First-principles data

PBE0-D3(BJ) gives the gas-phase reaction Hf(OMe)3(OtBu) → Hf(OMe)3 + OtBu (remark: not checked against measurements) a bond-breaking enthalpy at 298 K of 475.0 kJ/mol and a ΔS of reaction at T = 298 K and p = 1 bar of 212 J/(mol K).

CCSD(T)//PBE0-D3(BJ) gives the gas-phase reaction Ge(GeH3)Cl3 → GeCl3 + GeH3 a bond-breaking enthalpy at 298 K of 288.9 kJ/mol.

r2SCAN-D4//PBE0-D3(BJ) gives the gas-phase reaction Mo(CO)5(N2) → Mo(CO)5 + N2 (remark: this method missed its lab check) a bond-breaking enthalpy at 298 K of 90.7 kJ/mol.

CCSD(T)//PBE0-D3(BJ) predicts that the gas-phase reaction Sb(nPr)Cl2 → SbCl2 + nPr has a bond-breaking enthalpy at 298 K of 241.8 kJ/mol.

ωB97M-V//PBE0-D3(BJ) predicts that the gas-phase reaction Mn(allyl)2 → Mn(allyl) + allyl (remark: not checked against measurements; a ground state's spin is unsure) has a bond-breaking enthalpy at 298 K of 222.3 kJ/mol, a Gibbs energy change on reaction at 298 K and 1 bar of 165 kJ/mol, a Gibbs energy change on reaction at 500 K and 1 bar of 125 kJ/mol and a Gibbs energy change on reaction at 700 K and 1 bar of 85 kJ/mol.

ωB97M(2)//PBE0-D3(BJ) gives the gas-phase reaction FeBr → Fe + Br (remark: a ground state's spin is unsure) a bond-breaking enthalpy at 298 K of 290.3 kJ/mol.

PBE0-D3(BJ) gives the gas-phase reaction CrO2 → CrO + O (remark: not checked against measurements) a bond-breaking enthalpy at 298 K of 481.5 kJ/mol and a ΔS of reaction at T = 298 K and p = 1 bar of 130 J/(mol K).

ωB97M-V//PBE0-D3(BJ) predicts that the gas-phase reaction ZnH(CF3) → ZnH + CF3 (remark: this method missed its lab check) has a bond-breaking enthalpy at 298 K of 313.6 kJ/mol, a Gibbs energy change on reaction at 298 K and 1 bar of 268 kJ/mol, a Gibbs energy change on reaction at 500 K and 1 bar of 236 kJ/mol and a Gibbs energy change on reaction at 700 K and 1 bar of 206 kJ/mol.

ωB97M(2)//PBE0-D3(BJ) predicts that the gas-phase reaction NiCp(allyl) → Ni(allyl) + Cp (remark: not checked against measurements; far from the other functionals) has a bond-breaking enthalpy at 298 K of 485.5 kJ/mol.

r2SCAN-D4//PBE0-D3(BJ) gives the gas-phase reaction Ge(SiH3)Cl3 → GeCl3 + SiH3 a bond-breaking enthalpy at 298 K of 271.2 kJ/mol.

ωB97M-V//PBE0-D3(BJ) gives the gas-phase reaction ZrCl3(dmp) → ZrCl3 + dmp (dmp: 3-dimethylaminopropyl) (remark: not checked against measurements) a bond-breaking enthalpy at 298 K of 367.6 kJ/mol, a Gibbs energy change on reaction at 298 K and 1 bar of 303 kJ/mol, a Gibbs energy change on reaction at 500 K and 1 bar of 259 kJ/mol and a Gibbs energy change on reaction at 700 K and 1 bar of 217 kJ/mol.

ωB97M(2)//PBE0-D3(BJ) gives the gas-phase reaction V(NHtBu)4 → V(NHtBu)3 + NHtBu (remark: not checked against measurements) a bond-breaking enthalpy at 298 K of 327.7 kJ/mol.

r2SCAN-D4//PBE0-D3(BJ) predicts that the gas-phase reaction Sb(OH) → Sb + OH (remark: not checked against measurements) has a bond-breaking enthalpy at 298 K of 299.4 kJ/mol.

ωB97M-V//PBE0-D3(BJ) gives the gas-phase reaction Ga(tfac)3 → Ga(tfac)2 + tfac (tfac: trifluoroacetylacetonato) (remark: not checked against measurements) a bond-breaking enthalpy at 298 K of 405.1 kJ/mol, a Gibbs energy change on reaction at 298 K and 1 bar of 341 kJ/mol, a Gibbs energy change on reaction at 500 K and 1 bar of 293 kJ/mol and a Gibbs energy change on reaction at 700 K and 1 bar of 246 kJ/mol.

ωB97M-V//PBE0-D3(BJ) gives the gas-phase reaction LaCp2Cl → LaCp2 + Cl (remark: not checked against measurements) a bond-breaking enthalpy at 298 K of 535.5 kJ/mol, a Gibbs energy change on reaction at 298 K and 1 bar of 506 kJ/mol, a Gibbs energy change on reaction at 500 K and 1 bar of 484 kJ/mol and a Gibbs energy change on reaction at 700 K and 1 bar of 461 kJ/mol.

r2SCAN-D4//PBE0-D3(BJ) gives the gas-phase reaction SiCl3(NC4H8) → SiCl3 + NC4H8 (NC4H8: pyrrolidino) (remark: not checked against measurements) a bond-breaking enthalpy at 298 K of 363.2 kJ/mol.

CCSD(T)//PBE0-D3(BJ) gives the gas-phase reaction PCl2(NH2) → PCl2 + NH2 (remark: not checked against measurements) a bond-breaking enthalpy at 298 K of 334.0 kJ/mol.

ωB97M(2)//PBE0-D3(BJ) gives the gas-phase reaction Si(OMe)3(OtBu) → Si(OMe)3 + OtBu (remark: not checked against measurements) a bond-breaking enthalpy at 298 K of 529.5 kJ/mol.

ωB97M-V//PBE0-D3(BJ) predicts that the gas-phase reaction GaMe3(thf) → GaMe3 + THF (thf: tetrahydrofuran) (remark: this method missed its lab check) has a bond-breaking enthalpy at 298 K of 61.2 kJ/mol, a Gibbs energy change on reaction at 298 K and 1 bar of 12 kJ/mol, a Gibbs energy change on reaction at 500 K and 1 bar of -21 kJ/mol and a Gibbs energy change on reaction at 700 K and 1 bar of -53 kJ/mol.

ωB97M-V//PBE0-D3(BJ) gives the gas-phase reaction Ag(hfac)(NMe3) → Ag(hfac) + NMe3 (hfac: hexafluoroacetylacetonato) (remark: not checked against measurements) a bond-breaking enthalpy at 298 K of 107.9 kJ/mol, a Gibbs energy change on reaction at 298 K and 1 bar of 61 kJ/mol, a Gibbs energy change on reaction at 500 K and 1 bar of 27 kJ/mol and a Gibbs energy change on reaction at 700 K and 1 bar of -7 kJ/mol.

r2SCAN-D4//PBE0-D3(BJ) gives the gas-phase reaction S(NEtMe)2 → S(NEtMe) + NEtMe (remark: not checked against measurements) a bond-breaking enthalpy at 298 K of 171.2 kJ/mol.

ωB97M-V//PBE0-D3(BJ) gives the gas-phase reaction Y(iPrCp)3 → Y(iPrCp)2 + iPrCp (remark: not checked against measurements) a bond-breaking enthalpy at 298 K of 410.4 kJ/mol, a Gibbs energy change on reaction at 298 K and 1 bar of 344 kJ/mol, a Gibbs energy change on reaction at 500 K and 1 bar of 297 kJ/mol and a Gibbs energy change on reaction at 700 K and 1 bar of 250 kJ/mol.

PBE0-D3(BJ) predicts that the gas-phase reaction YPh3 → YPh2 + Ph (remark: not checked against measurements) has a bond-breaking enthalpy at 298 K of 321.2 kJ/mol and a ΔS of reaction at T = 298 K and p = 1 bar of 178 J/(mol K).

ωB97M(2)//PBE0-D3(BJ) predicts that the gas-phase reaction Mg(SiH3)2 → Mg(SiH3) + SiH3 (remark: not checked against measurements) has a bond-breaking enthalpy at 298 K of 241.5 kJ/mol.

PBE0-D3(BJ) predicts that the gas-phase reaction SbCl2(NHtBu) → SbCl2 + NHtBu (remark: not checked against measurements) has a bond-breaking enthalpy at 298 K of 255.9 kJ/mol and a ΔS of reaction at T = 298 K and p = 1 bar of 189 J/(mol K).

ωB97M-V//PBE0-D3(BJ) gives the gas-phase reaction BH2(OSiMe3) → BH2 + OSiMe3 (remark: not checked against measurements) a bond-breaking enthalpy at 298 K of 641.0 kJ/mol, a Gibbs energy change on reaction at 298 K and 1 bar of 593 kJ/mol, a Gibbs energy change on reaction at 500 K and 1 bar of 558 kJ/mol and a Gibbs energy change on reaction at 700 K and 1 bar of 524 kJ/mol.

PBE0-D3(BJ) predicts that the gas-phase reaction WCl2(OiPr)4 → WCl2(OiPr)3 + OiPr (remark: not checked against measurements) has a bond-breaking enthalpy at 298 K of 308.2 kJ/mol and a ΔS of reaction at T = 298 K and p = 1 bar of 207 J/(mol K).

ωB97M(2)//PBE0-D3(BJ) gives the gas-phase reaction WCl5(NH2Me) → WCl5 + MeNH2 (remark: this method missed its lab check; spin-orbit coupling is treated only roughly) a bond-breaking enthalpy at 298 K of 136.2 kJ/mol.

PBE0-D3(BJ) predicts that the gas-phase reaction In(dmamp) → In + dmamp (dmamp: 1-dimethylamino-2-methyl-2-propoxo) (remark: not checked against measurements; spin-orbit coupling is treated only roughly) has a bond-breaking enthalpy at 298 K of 344.4 kJ/mol and a ΔS of reaction at T = 298 K and p = 1 bar of 140 J/(mol K).

PBE0-D3(BJ) predicts that the gas-phase reaction MoCl3(NH2)2 → MoCl2(NH2)2 + Cl has a bond-breaking enthalpy at 298 K of 283.2 kJ/mol and a ΔS of reaction at T = 298 K and p = 1 bar of 157 J/(mol K).

ωB97M-V//PBE0-D3(BJ) predicts that the gas-phase reaction Ba(iPr-amd)2 → Ba(iPr-amd) + iPr-amd (iPr-amd: N,N'-diisopropylacetamidinato) (remark: not checked against measurements) has a bond-breaking enthalpy at 298 K of 400.6 kJ/mol, a Gibbs energy change on reaction at 298 K and 1 bar of 332 kJ/mol, a Gibbs energy change on reaction at 500 K and 1 bar of 282 kJ/mol and a Gibbs energy change on reaction at 700 K and 1 bar of 233 kJ/mol.

PBE0-D3(BJ) gives the gas-phase reaction AsH2(vinyl) → AsH2 + vinyl (remark: not checked against measurements) a bond-breaking enthalpy at 298 K of 293.9 kJ/mol and a ΔS of reaction at T = 298 K and p = 1 bar of 165 J/(mol K).